## pristine m-HfO₂(1̄11) surface, band of the antisymmetric Hf-O stretch of O bonded to two Hf (one mode per cell) at the reacting site after the step HfCl3* → HfCl2* + Cl* (earlier: HfCl4 dissociates at its bond to Cl), cell area 1.3 nm²
r²SCAN+rVV10 results
remark: such values missed their lab check in r2SCAN+rVV10; the product may have lower forms
harmonic wavenumber: 768 1/cm

## gas-phase dissociative ionization e⁻ + VCl3(OtBu) → VCl3 + OtBu⁺ (rearranged) + 2 e⁻
ωB97M-V//ωB97X-D3(BJ) results
remark: not checked against measurements
thermochemical threshold at 0 K: 9.09 eV

## Ta4N3 (space group I4/mmm), F migration by the interstitial mechanism, on the way F takes a site of N and pushes that atom out, in the slowest direction, nearly isotropic
RPBE + harmonic transition-state theory on rescaled r²SCAN geometries and vibrations results
remark: not checked against measurements
log₁₀ D (D in m²/s) at 100 °C: -38.6
log₁₀ D (D in m²/s) at 400 °C: -24.3
log₁₀ D (D in m²/s) at 800 °C: -17.7
diffusion Ea (local Arrhenius slope, 400 °C): 2.37 eV
base-10 logarithm of the Arrhenius prefactor for diffusion in m²/s at 400 °C: -6.6

## HZO (space group Pc, no. 7), Al_Hf–W_Hf, polar orthorhombic phase, Hf and Zr in alternate (001) planes, charge -1, spin 1, about C1 symmetry, nucleus: W with 7 O at 1.98 to 2.31 Å, part of the defect and with the most spin
DFT-HSE06 results
∫(ρ↑ − ρ↓) dV over the atom's Voronoi cell: 1.514 electrons
integrated s spin density inside the atomic PAW sphere: 0.070 electrons
p-orbital spin population in the atom's PAW sphere: 0.005 electrons
Nd↑ − Nd↓ in the atom's PAW sphere: 1.452 electrons
f component of the site's PAW-sphere spin magnetisation: 0.001 electrons

## amorphous InZnO_x (In/Zn = 5/1), O atom (bonded to 4 In at 2.18 to 2.30 Å), no defects, quench #6
DFT-r2SCAN results
remark: such values missed their lab check; a learned potential made the glass
¹⁷O quadrupolar coupling constant C_Q: 1.80 MHz
electric-field-gradient (EFG) asymmetry η: 0.40

## amorphous In-Ga-Zn oxide (In:Ga:Zn = 1:1:4), In atom (bonded to 6 O; 3.96 Å from the defect) at an O vacancy holding one H (charge -1; as H on metal; the missing O was bonded to 1 Ga and 2 Zn; nearest metals Zn at 1.4 Å, Ga at 1.8 Å, Zn at 2.0 Å, Zn at 3.4 Å and In at 3.6 Å)
HSE06 on r²SCAN geometries results
remark: such values missed their lab check, which had only other elements; a learned potential made the glass; it may ionize in a larger cell; metals trap two of the electrons, and in HSE06 such forms are almost never as stable as charge +1
quadrupole coupling constant C_Q of ¹¹⁵In: 243 MHz

## Zr_Cu in a-Cu₅₀Ta₅₀, mean value over the sites sampled
PBEsol on r²SCAN geometries results
remark: not checked against measurements; a learned potential made the glass; only 1 site gave a value; sites were chosen for an easy hop of the host's atom
impurity–vacancy binding energy with a neighboring V_Cu (positive values mean attraction): -0.01 eV
activation barrier for a jump into an adjacent vacant Cu site: 0.55 eV

## sinoite (disilicon dinitride oxide), B_Si–C_N, defect charge of 0
DFT-r2SCAN results
remark: such values missed their lab check; the frozen core may make Si's shifts 10 to 20% too large
Si 2p binding-energy shift from the defect-free crystal in the initial-state approximation (average of 2 atoms 2.4 Å from the defect center): -0.06 eV
initial-state chemical shift of the silicon 2p binding energy for one atom 2.9 Å from the centre of the defect, referenced to the perfect lattice: -0.10 eV
initial-state chemical shift of the silicon 2p binding energy for one atom 3.0 Å from the centre of the defect, referenced to the perfect lattice: -0.10 eV
Si 2p binding-energy shift from the defect-free crystal in the initial-state approximation (average of 2 atoms 3.5 Å from the defect center): -0.31 eV

## Si(100)-(2×1), with one OH and one H on each dimer, and every OH on the same side of the row, reaction O-H* + O-Zr(C5H5)(NMe2)2* → (O)2Zr(C5H5)(NMe2)* + HNMe2 (later ligand exchange; following O-H* + ZrCp(NMe2)3 → O-Zr(C5H5)(NMe2)2* + HNMe2; the grafted Zr is bonded to one O of the surface), 1.18 nm² cell
r²SCAN+rVV10 results
remark: this method missed its lab check on barriers; may be largely strain
barrier height ΔE‡: 0.31 eV
reverse energy barrier from the product state before desorption: 0.91 eV
overall energy barrier including desorption (largest rise from any state to a subsequent one): 0.63 eV

## the aqueous cleavage of the Ga-O bond of Ga(OH)F(H2O)-OGa(OH)2(H2O) (a cluster model of Ga2O3) by acid hydrolysis with H3O⁺, 3 further explicit waters, etchant at 1 mol/L, hydrolysis
r²SCAN-D4/SMD//B3LYP-D4 results
remark: this method missed its lab check; the change with temperature is unreliable; the metal has fewer neighbors than in many solids, so may react far more easily than its film; the metal may hold too few waters; ωB97M-V's barriers on metals are below measured ones; forms with a further bridge, which can be much lower, were left out
log10 of the per-bond transition state theory rate in s⁻¹ at 80 °C in 1 M etchant: 5.4
log10 of the per-bond transition state theory rate in s⁻¹ at 160 °C in 1 M etchant: 6.6

## bare alpha-Al₂O₃(0001), ligand transfer O* + COF2 → O-COF* + F*, which hands F to a top Al atom (originally bonded to 3 O), 1.37 nm² surface cell
transition-state theory on r²SCAN+rVV10 results
remark: not checked against measurements; a barrierless path may exist; a higher saddle may lie on the way; the saddle covers only a later part of the step
log10 of the kinetic constant in s⁻¹ for the adsorbed molecule passing over the barrier at 150 °C: 9.3
log10 of the kinetic constant in s⁻¹ for the adsorbed molecule passing over the barrier at 250 °C: 9.9
log10 of the kinetic constant in s⁻¹ for the adsorbed molecule passing over the barrier at 350 °C: 10.3

## cubic ScAl (space group Pm3̄m, no. 221), Y_Sc defect, chemical potentials bounded by the elemental phases or spontaneous vacancy formation, competing compounds not considered
RPBE on r²SCAN geometries results
remark: not checked against measurements
solution energy of Y under Sc-rich conditions, relative to bulk Y: 0.21 eV
solution energy of Y under Al-rich conditions, relative to bulk Y: -0.65 eV

## cubic rhodium aluminide (space group Pm3̄m, no. 221), molybdenum diffusion via vacancies, on the Al sublattice, in a pair with one Al vacancy
DFT-r2SCAN results
remark: this method missed its lab check
activation energy for diffusion with a frozen-in vacancy concentration: 3.07 eV

## diffusion of the interstitial O along the Σ7 (321)[-111] symmetric tilt grain boundary in CsCl-type NiAl
RPBE results
remark: not checked against measurements; some host atoms leave their sites in the lowest form
segregation energy referenced to the identical defect in bulk NiAl (negative values favor segregation): -1.34 eV

## alpha-quartz germania, N_O–Y_Ge, charge +1, spin 1/2, about C1 symmetry, nucleus: O with 2 Ge at 1.75 Å, 2.81 Å from the atom with the most spin
r²SCAN on HSE06 geometries results
remark: a lower, rearranged state exists
¹⁷O quadrupolar coupling constant CQ: -8.79 MHz
∫(ρ↑ − ρ↓) dV over the atom's Voronoi cell: 0.015 electrons

## fluorinated monoclinic ZrO2(-111), with 18.0 F per nm², ligand transfer F* + Zn(C2H5)2 → C2H5* + ZnF(C2H5), which hands C2H5 to a top Zr atom (originally bonded to 5 F and 3 O), 1.33 nm² cell
r²SCAN+rVV10 results
remark: the starting site has a lower form; the surface is metastable, as it has a lower form
bond distance of the new C–Zr bond in the final state: 2.22 Å

## gas-phase dissociative electron attachment e⁻ + MgCp(SiMe3) → Mg(SiMe3) + Cp⁻
B2GP-PLYP-D3(BJ)//ωB97X-D3(BJ) results
remark: not checked against measurements
thermochemical threshold at 0 K: 1.81 eV

## Ba-Ta co-doped Pbcn Hf₀.₅Zr₀.₅O₂ (6.25 cat.% Ba, 12.5 cat.% Ta), cell and ions relaxed to zero stress, single Hf₁₃Zr₁₃Ta₄Ba₂O₆₄ SQS cell
HSE06 on r²SCAN+rVV10 geometries results
remark: not checked against measurements
computed band-gap energy (counting any defect levels): 5.26 eV

## the reaction SiH3CH3* → SiH2CH3* + H* on Si-terminated tetragonal WSi2(112) precovered with 8.0 Cl per nm², 1.24 nm² cell
r²SCAN+rVV10//rev-vdW-DF2 results
remark: the same calculation in rev-vdW-DF2 missed its lab check on clean surfaces' barriers; the layer has a lower arrangement that the search missed; the surface itself rearranges; counts from the reactant's rearranged layer; the top may be too high, as its layer is in a higher form than the reactant's; may include a further rebuilding of the surface
apparent activation energy relative to the gas-phase reactant: 1.54 eV

## the reaction Zr(CH3)Cp2Cl* → ZrCp2Cl* + CH3* on Al-terminated D023-ZrAl3(110)
optB88-vdW//rev-vdW-DF2 results
remark: this method puts whole depositions too far uphill
reaction energy with each species adsorbed separately: -0.62 eV

## HfO₂:(Y,Mo) in the polar Pca2₁ phase, on 12.5% and 6.25% of cation sites respectively, cell and ions relaxed to zero stress, single Hf₂₆Y₄Mo₂O₆₄ SQS cell, single-domain state, 1 along the long axis, 3 along P measured from the fluorite phase
DFT-r2SCAN results
remark: not checked against measurements
piezoelectric stress constant e33: -1.60 C m⁻²
piezoelectric stress constant e31: -2.45 C m⁻²
piezoelectric stress constant e32: -1.64 C m⁻²
piezoelectric stress constant e15: -0.38 C m⁻²
piezoelectric stress constant e24: 0.58 C m⁻²

## amorphous InGaO_x (In/Ga = 2/1), O atom (bonded to 2 In and 1 Ga; 3.02 Å from the defect) at an O vacancy (charge 0; the missing O was bonded to 4 In; nearest metals In at 1.6 Å, In at 2.2 Å, In at 2.2 Å, In at 2.6 Å and In at 3.6 Å)
LAK on r²SCAN geometries results
remark: such values missed their lab check; a learned potential made the glass
¹⁷O quadrupolar coupling constant C_Q: 4.07 MHz

## O₃ adsorbed on a Ru(0001) slab already carrying 1.9 chd per nm², 1.59 nm² cell, chd: 1,3-cyclohexadiene
rev-vdW-DF2 results
remark: includes a transfer of charge that depends on the cell, and is probably overstated; an adsorbed state may be short-lived; only a state on top of the layer, and a chemisorbed one may have been missed; it may split as it lands
net charge of the adsorbed species by Bader analysis: -0.65 e
Δφ on adsorption: 0.80 eV
maximum harmonic vibrational wavenumber of the adsorbate: 991 1/cm

## gas-phase reaction Ti(N(CH3)2)4 + Si(NH2)4 → Ti(N(CH3)2)3(NH2) + Si(NH2)3(N(CH3)2), second reactant: a molecular model of an amino group; surface modeled: silicon nitride
r²SCAN-D4//ωB97X-D3(BJ) results
remark: not checked against measurements; DFT didn't confirm the whole path; a lower saddle may exist
relative enthalpy ΔH of the singlet TS in step 2 of 2 at 298 K (separated reactants as zero): 41.6 kJ/mol

## a Si vacancy near the interface of Al2O3 on 4H-SiC(0001), 0.8 Å into the 4H-SiC from interface 1, the Si face, (0001), of 4H-SiC against Al2O3, at a site bonded to 3 C + 1 O
DFT-HSE06 results
remark: one site in one model; a metastable level; the defect moves or rebonds away from this site; a broken-symmetry spin state; this method missed its lab check
thermodynamic transition level ε(+1/0) relative to the 4H-SiC valence band maximum: 2.32 eV
depth of the +1/0 charge transition level below the conduction band edge of 4H-SiC: 0.81 eV
ε(+1/0) − E_VBM, a-Al₂O₃: 3.92 eV
energy from the +1/0 transition level up to the amorphous Al₂O₃ CBM: 1.52 eV

## amorphous In-Ga-Zn-O (In:Ga:Zn = 10:1:1), O atom (bonded to 3 In; 1.92 Å from the defect) at two interstitial H from a split H2 (charge 0; as one H on metal and a hydroxyl; the metals nearest to either H are In at 1.9 Å, In at 2.0 Å, In at 2.5 Å, In at 2.6 Å and In at 2.7 Å)
DFT-r2SCAN results
remark: such values missed their lab check; a learned potential made the glass; the sign means little, as η is near 1
¹⁷O quadrupolar coupling constant C_Q: -4.04 MHz
electric-field-gradient (EFG) asymmetry η: 0.93

## fluorinated bixbyite Y₂O₃(111) with 3.1 bridging F per nm², recoil ejection of O from the surface, primary knock-on atom O, 1.78 Å deeper than the outermost atom, 4 O–Y bonds to the slab, directed along the normal toward vacuum, 1.94 nm² cell, 0 K
r²SCAN molecular dynamics results
remark: not checked against measurements
critical recoil energy: 11.7 eV
threshold recoil energy / frozen-atom removal energy: 1.19

## polar orthorhombic (Pca21) Hf0.5Zr0.5O2 with Lu on 6.25% of the cation sites and compensating vacancies on 1.56% of the O sites, (111) film at 0% biaxial strain, one quasi-random Hf15Zr15Lu2O63 cell, uniform polarization reversal with the polar and spacer layers swapping roles
DFT (LDA) results
remark: the same calculation in r2SCAN+rVV10 missed its lab check; real films switch at far lower fields
homogeneous-switching coercive field from the path's steepest slope, forward: 9.9 MV/cm
intrinsic Ec from the steepest slope of the path (backward): 9.3 MV/cm

## clean Ir(111), N atom (in NH; bonded to H, and to 3 Ir of the surface) of the adsorbed product of the step NH2* → NH* + H* (earlier: NH2 is adsorbed alone), 0.98 nm⁻² coverage
r²SCAN ΔSCF on r²SCAN+rVV10 geometries results
remark: not checked against measurements; the product may have lower forms
work-function-corrected N 1s binding energy shift vs. N with 3 bonded H neighbours in NH₃ vapour (Φ of the adsorbate-free surface added): -1.82 eV
initial-state N 1s binding energy shift (vs. N bound to 3 H in gaseous NH₃, work function of the adsorbate-free surface added): 3.61 eV
final-state (FS) term of the N 1s CLS (ref. N bound to 3 H in NH₃ gas, adsorbate-free surface WF added): -5.43 eV

## TaN (space group P-62m), C trapped at a vacancy of Ta, the lowest of the inequivalent Ta sites, C next to 1 N, host N displaced off the lattice sites
PBEsol on rescaled r²SCAN geometries results
remark: not checked against measurements; the lowest interstitial has a host atom off its site, which may take a high barrier to reach; in the undisturbed crystal it would dissolve less, bind to vacancies much more strongly and perhaps move faster; includes the vacancy's move to another kind of site; a site further from the vacancy may bind it more
vacancy trapping energy of interstitial carbon neglecting zero-point energy (positive when trapping is favorable): -0.38 eV
vacancy trap binding energy for the carbon interstitial (attraction positive, r2SCAN ZPVE included): -0.37 eV

## bare Mo(110), band of the antisymmetric deformation of CH3 bonded to three Mo (the higher in wavenumber of 2 such; one mode per cell) at the reacting site before the step Me* → CH2* + H* (earlier: Me is adsorbed alone), 1.1 nm² cell
DFT-PBEsol results
remark: such values missed their lab check in r2SCAN+rVV10
harmonic wavenumber: 1251 1/cm

## Pt2Si (space group I4/mmm), free-standing 0.63 nm diameter [100] nanowire, 8 atoms per repeat, as Pt5Si3
RPBE on rescaled r²SCAN geometries results
remark: partly reconstructed from the ideal cut
computed band gap: 0.06 eV